Crystal, Symmetry, System, Method, Remark, Result
InGaZnO4, P2/m, "N on O's site next to a vacancy of O, Ga and Zn ordered in rows, charge +1, on the O site with 2 Ga at 1.88 to 2.15 Å and 2 Zn at 1.97 Å, atom: O with 2 Ga at 1.91 to 1.98 Å and 2 Zn at 2.06 to 2.12 Å, 2.5 Å from the defect", HSE06 ΔSCF on r2SCAN geometries, such values missed their lab check, core-level O 1s binding-energy shift (relative to the same site in the perfect crystal) 0.75 eV; core-level O 1s binding-energy shift (relative to the mean over O's sites in the perfect crystal) 1.02 eV
α-cristobalite SiO2(101) with 4.9 Q³ silanols/nm², -, "O atom (in C7H12HfNO; bonded to H and Hf; accepting an H bond from O, donating an H bond to O) of the adsorbed product of the step O-Hf(C5H5)(NMe2)2* + H2O → O-Hf(C5H5)(NMe2)(OH)* + HNMe2 (earlier: HfCp(NMe2)3 binds at O-H and loses NMe2 as HNMe2), coverage 0.61 per nm²", r2SCAN ΔSCF on r2SCAN+rVV10 geometries, not checked against measurements; the product may have lower forms, core-level O 1s binding-energy shift (relative to O bonded to 2 H in gaseous H2O) -2.61 eV; initial-state part of the O 1s shift (relative to O bonded to 2 H in gaseous H2O) 0.27 eV; final-state (screening) part of the O 1s shift (relative to O bonded to 2 H in gaseous H2O) -2.88 eV
amorphous indium-gallium oxide (1:1 In:Ga), -, "O atom (neighbours Ga at 1.84 Å (which has 4 O), Ga at 1.88 Å (5 O), In at 2.24 Å (5 O); 3.86 Å from the defect) at an O vacancy (charge +2; the missing O was bonded to 2 In and 1 Ga; nearest metals In at 2.1 Å, In at 2.7 Å, Ga at 3.0 Å, Ga at 3.1 Å and Ga at 3.2 Å)", LAK ΔSCF on r2SCAN geometries, "not checked against measurements; a learned potential made the glass; includes a lasting rearrangement of the glass; without the cell's charged background, about 0.2 eV higher per unit of positive charge", core-level O 1s binding-energy shift (relative to its element's mean in the defect-free film) 0.02 eV
bare Ru(0001) slab, -, "O atom (in C9H10O3Ru; bonded to C and Ru) of reacted tricarbonyl(2,3-dimethylbutadiene)ruthenium (split into C8H10O2Ru (on Ru) and CO (on Ru)), coverage 0.99 per nm²", PBEsol ΔSCF on r2SCAN+rVV10 geometries, not checked against measurements; other products may be lower, "core-level O 1s binding-energy shift (relative to O bonded to C in gaseous Ru(dmbd)(CO)3, after adding the adsorbate-free surface's work function) -3.28 eV"
amorphous indium-gallium oxide (3:1 In:Ga), -, O atom (of those within 4 Å) whose 1s level changes most at an O vacancy holding one H (charge -1; with two electrons trapped on metals), r2SCAN ΔSCF, "not checked against measurements; a learned potential made the glass; without the cell's charged background, about 0.2 eV higher per unit of positive charge; most sites may ionize in a larger cell; some sites include a lasting rearrangement of the glass; most sites are probably less stable than at charge +1", "core-level O 1s binding-energy shift (relative to its element's mean in the defect-free film, mean over 9 sites) -0.26 eV; core-level O 1s binding-energy shift (relative to its element's mean in the defect-free film, lowest of 9 sites) -0.87 eV; core-level O 1s binding-energy shift (relative to its element's mean in the defect-free film, highest of 9 sites) 0.47 eV; core-level O 1s binding-energy shift (relative to its element's mean in the defect-free film, mean over the 4 sites where it's bonded to 2 In and 1 Ga) -0.08 eV; core-level O 1s binding-energy shift (relative to its element's mean in the defect-free film, mean over the 4 sites where it's bonded to 3 In) -0.54 eV"
amorphous indium-zinc oxide (1:3 In:Zn), -, O atom (of those within 4 Å) whose 1s level changes most at an O vacancy (charge 0), LAK ΔSCF on r2SCAN geometries, not checked against measurements; a learned potential made the glass; most sites may ionize in a larger cell; some sites aren't minima in HSE06; some sites include a lasting rearrangement of the glass, "core-level O 1s binding-energy shift (relative to its element's mean in the defect-free film, mean over 16 sites) -0.15 eV; core-level O 1s binding-energy shift (relative to its element's mean in the defect-free film, lowest of 16 sites) -0.85 eV; core-level O 1s binding-energy shift (relative to its element's mean in the defect-free film, highest of 16 sites) 0.49 eV; scatter (1σ) of the core-level O 1s binding-energy shift (over 16 sites) 0.32 eV; core-level O 1s binding-energy shift (relative to its element's mean in the defect-free film, mean over the 3 sites where it's bonded to 3 In and 1 Zn) -0.36 eV; core-level O 1s binding-energy shift (relative to its element's mean in the defect-free film, mean over the 8 sites where it's bonded to 1 In and 3 Zn) -0.06 eV"
clean c-TaN(100) with a distorted structure, -, "O atom (bonded to C, and to Ta of the surface; O-C 1.20 Å, O-surface Ta 2.27 Å; one of 2 alike) of intact adsorbed Mo(CO)6, coverage 0.65 per nm²", PBEsol ΔSCF on r2SCAN+rVV10 geometries, "not checked against measurements; the thin slab distorts; the surface is metastable, as it has a lower form; the slab is probably too thin, so it may be 0.4 eV off", "core-level O 1s binding-energy shift (relative to O bonded to C in gaseous hexacarbonylmolybdenum, after adding the adsorbate-free surface's work function) -3.44 eV"
HfO2 on Si(001) with an interfacial SiO2 layer, -, mean line of the regular O atoms inside the amorphous HfO2 in a stack, HSE06 ΔSCF, one small model of the interface; includes this model's interface dipole, core-level O 1s binding-energy shift (relative to the mean line inside the amorphous SiO2 on the channel's upper face) -1.33 eV
amorphous In-Ga-Zn oxide (In:Ga:Zn = 5:1:3), -, "O atom (of a hydroxyl; neighbours In at 2.18 Å (which has 6 O), In at 2.19 Å (6 O), In at 2.27 Å (5 O); H at 0.984 Å; 0.98 Å from the defect) at interstitial H (charge +1; as a hydroxyl; nearest metals In at 2.3 Å, In at 2.5 Å, In at 2.6 Å, Ga at 2.6 Å and In at 3.2 Å)", HSE06 ΔSCF on r2SCAN geometries, "a learned potential made the glass; without the cell's charged background, about 0.2 eV higher per unit of positive charge", core-level O 1s binding-energy shift (relative to its element's mean in the defect-free film) 2.08 eV
amorphous In3GaZn2O8 with an amorphous Al2O3 overlayer, -, "O atom (bonded to 1 H at 0.98 Å, 1 Al at 2.01 Å and 1 In at 2.12 Å; bonded to the added H; 0.7 Å into the amorphous In3GaZn2O8 from the interface) at an O vacancy with added 2 H (charge +2; 2.0 Å into the amorphous In3GaZn2O8 from the interface) in a stack", HSE06 ΔSCF, atoms' shifts narrowly missed their lab check; one small model of the interface; includes a wider rearrangement of the stack; the passivant doesn't stay bonded at the defect, core-level O 1s binding-energy shift (relative to the mean line inside the amorphous In3GaZn2O8 without the defect) 1.54 eV
Si2N2O on Si(001), -, O atom (bonded to 2 Si at 1.64 Å with an angle of 131°; 0.6 Å into the amorphous Si2N2O from the interface) in a stack, PBEsol ΔSCF on HSE06 geometries, atoms' shifts narrowly missed their lab check; one small model of the interface, core-level O 1s binding-energy shift (relative to the mean line inside the amorphous Si2N2O) -0.30 eV; initial-state part of the O 1s shift (relative to the mean line inside the amorphous Si2N2O) 0.23 eV; final-state (screening) part of the O 1s shift (relative to the mean line inside the amorphous Si2N2O) -0.53 eV
SiO2/Si(110) interface, -, O atom (bonded to 2 Si at 1.56 to 1.83 Å with an angle of 173°; 3.6 Å from the defect's centre; 3.5 Å into the amorphous SiO2 from the interface) at an O dangling bond (backed by one Si) (charge -1; 5.8 Å into the amorphous SiO2 from the interface) in a stack, PBEsol ΔSCF on HSE06 geometries, atoms' shifts narrowly missed their lab check; one small model of the interface; atoms move off their sites, core-level O 1s binding-energy shift (relative to the mean line inside the amorphous SiO2 without the defect) -2.45 eV; initial-state part of the O 1s shift (relative to the mean line inside the amorphous SiO2 without the defect) -2.03 eV; final-state (screening) part of the O 1s shift (relative to the mean line inside the amorphous SiO2 without the defect) -0.42 eV
a-Al2O3 with OH coverage of 7.2 nm⁻², -, "O atom (bonded to 2 H, and to Al of the surface; donating an H bond to O) of intact adsorbed H2O, coverage 0.90 per nm²", PBEsol ΔSCF on r2SCAN+rVV10 geometries, "not checked against measurements; one small patch, and a learned potential made the glass; the surface is metastable, as it has a lower form", core-level O 1s binding-energy shift (relative to O bonded to 2 H in gaseous H2O) -1.82 eV
amorphous InGaZnO4 with an amorphous Al2O3 overlayer, -, O atom (bonded to 3 Al at 1.73 to 1.93 Å; 2.2 Å from the defect's centre; 2.3 Å into the amorphous Al2O3 from the interface) at an O vacancy (charge +2; 0.4 Å into the amorphous Al2O3 from the interface) in a stack, PBEsol ΔSCF on HSE06 geometries, atoms' shifts narrowly missed their lab check; one small model of the interface; includes a wider rearrangement of the stack; atoms move off their sites; the band offset between the layers probably has the wrong sign, core-level O 1s binding-energy shift (relative to the mean line inside the amorphous InGaZnO4 without the defect) 1.12 eV; initial-state part of the O 1s shift (relative to the mean line inside the amorphous InGaZnO4 without the defect) -0.16 eV; final-state (screening) part of the O 1s shift (relative to the mean line inside the amorphous InGaZnO4 without the defect) 1.28 eV
amorphous In-Ga-Zn-O (In:Ga:Zn = 1:2:1), -, "O atom (neighbours Ga at 1.82 Å (which has 4 O), Ga at 2.02 Å (4 O), In at 2.12 Å (5 O); 2.57 Å from the defect) at interstitial H (charge -1; as H on metal; nearest metals Ga at 1.6 Å, Ga at 2.4 Å, Ga at 2.7 Å, Ga at 2.8 Å and Zn at 3.4 Å)", LAK ΔSCF on r2SCAN geometries, "not checked against measurements; a learned potential made the glass; usually not the lowest form at this charge; without the cell's charged background, about 0.2 eV higher per unit of positive charge", core-level O 1s binding-energy shift (relative to its element's mean in the defect-free film) -0.14 eV
bare Mo(110), -, "O atom (bonded to H, and to 3 Mo of the surface) of intact adsorbed OH, coverage 0.89 per nm²", RPBE ΔSCF on r2SCAN+rVV10 geometries, not checked against measurements, "core-level O 1s binding-energy shift (relative to O bonded to 2 H in gaseous H2O, after adding the adsorbate-free surface's work function) -3.10 eV"
m-ZrO2, -, "Ta_Zr defect, charge +1, atom: O with 1 Ta at 1.94 Å and 2 Zr at 2.15 to 2.23 Å, 1.9 Å from the defect", HSE06 ΔSCF on r2SCAN geometries, such values missed their lab check, core-level O 1s binding-energy shift (relative to the same site in the perfect crystal) 0.66 eV; core-level O 1s binding-energy shift (relative to the mean over O's sites in the perfect crystal) 0.41 eV
amorphous In-Ga oxide (In:Ga = 1:2), -, "O atom (of a hydroxyl; neighbours In at 2.13 Å (which has 6 O), In at 2.19 Å (5 O), In at 2.30 Å (6 O); H at 1.000 Å; 1.0 Å from the defect) at interstitial H (charge +1; as a hydroxyl; nearest metals Ga at 2.5 Å, In at 2.6 Å, In at 2.6 Å, In at 2.9 Å and In at 2.9 Å)", LAK ΔSCF on r2SCAN geometries, "a learned potential made the glass; includes a lasting rearrangement of the glass; without the cell's charged background, about 0.2 eV higher per unit of positive charge", core-level O 1s binding-energy shift (relative to its element's mean in the defect-free film) 1.22 eV
"Ir(111)-(2×2)-O (θ = 1/4, fcc sites)", -, "O atom (in C2H3O; bonded to C, and to Ir of the surface) of reacted acetic acid (split into C2H3O (on Ir and O) and OH (on Ir)), coverage 0.98 per nm²", RPBE ΔSCF on r2SCAN+rVV10 geometries, not checked against measurements; other products may be lower, "core-level O 1s binding-energy shift (relative to O bonded to C in gaseous AcOH, after adding the adsorbate-free surface's work function) -1.40 eV"
Si4O5N2 on Si(001), -, O atom (bonded to 2 Si at 1.61 to 1.62 Å with an angle of 161°; 2.6 Å from the defect's centre; 1.2 Å into the amorphous Si4O5N2 from the interface) at interstitial O (charge 0; 0.9 Å into the Si from the interface) in a stack, r2SCAN ΔSCF on HSE06 geometries, atoms' shifts narrowly missed their lab check; one small model of the interface, core-level O 1s binding-energy shift (relative to the same atom without the defect) 0.11 eV
amorphous gallium-zinc oxide (1:2 Ga:Zn), -, "O atom (neighbours Ga at 1.93 Å (which has 4 O), Ga at 1.97 Å (4 O), Zn at 2.05 Å (4 O), Ga at 2.08 Å (4 O); 2.69 Å from the defect) at an O vacancy (charge +2; the missing O was bonded to 2 Ga and 2 Zn; nearest metals Ga at 2.1 Å, Zn at 2.4 Å, Zn at 2.8 Å, Ga at 3.0 Å and Zn at 3.4 Å)", r2SCAN ΔSCF, "not checked against measurements; a learned potential made the glass; includes a lasting rearrangement of the glass; without the cell's charged background, about 0.2 eV higher per unit of positive charge", core-level O 1s binding-energy shift (relative to its element's mean in the defect-free film) 1.25 eV
2H-MoS2, P63/mmc, "V_Mo–O_S, 2H polytype, at the measured lattice, charge -2, atom: O with 2 Mo at 1.91 to 2.00 Å, part of the defect", HSE06 ΔSCF on r2SCAN geometries, such values missed their lab check, core-level O 1s binding-energy shift (relative to O on S's site at charge 0) -1.97 eV
amorphous Al2O3 with an amorphous HfO2 overlayer, -, O atom (bonded to 3 Hf at 2.03 to 2.19 Å; 4.9 Å from the defect's centre; 4.1 Å into the amorphous HfO2 from the interface) at an O vacancy (charge 0; 0.3 Å into the amorphous Al2O3 from the interface) in a stack, PBEsol ΔSCF on HSE06 geometries, atoms' shifts narrowly missed their lab check; one small model of the interface, core-level O 1s binding-energy shift (relative to the same atom without the defect) 0.01 eV; initial-state part of the O 1s shift (relative to the same atom without the defect) 0.04 eV; final-state (screening) part of the O 1s shift (relative to the same atom without the defect) -0.03 eV
HfO2 on InP(001) with In termination, -, O atom (bonded to 1 Hf at 2.02 Å and 2 In at 2.08 to 2.19 Å; 0.3 Å into the amorphous HfO2 from the interface) in a stack, r2SCAN ΔSCF on HSE06 geometries, atoms' shifts narrowly missed their lab check; one small model of the interface, core-level O 1s binding-energy shift (relative to the mean line inside the amorphous HfO2) 0.05 eV